| formula | symmetry | theory | static birefringence Δn (IPA) | long-wavelength refractive index (IPA) |
|---|---|---|---|---|
| Zn4Ge3Mo3O16 | #26 | r2SCAN with independent particles and HSE06's gap, at long wavelengths | 0.321 | 2.27 |
| SnCdSBr2 | #63 | r2SCAN+rVV10 with independent particles and HSE06's gap, at long wavelengths | 0.077 | 2.39 |
| CsSb3Te2 | Cm | r2SCAN+rVV10 with independent particles and HSE06's gap, at long wavelengths | 1.410 | 4.62 |
| Ca3SnH2 | Cmcm | r2SCAN with independent particles and r2SCAN's gap, at long wavelengths | 0.264 | 3.48 |
| lanthanum indium oxide LaInO2 | #166 | r2SCAN with independent particles and G0W0's gap, at long wavelengths | 0.261 | 2.57 |
| indium aluminum fluoride In3AlF6 | #58 | r2SCAN with independent particles and HSE06's gap, at long wavelengths | 1.179 | 2.38 |
| chalcopyrite SnZnAs2 | - | r2SCAN with independent particles and r2SCAN's gap, at long wavelengths | 0.031 | 3.79 |
| NbSe2Cl2 | C2/m | r2SCAN+rVV10 with independent particles and HSE06's gap, at long wavelengths | 0.227 | 2.60 |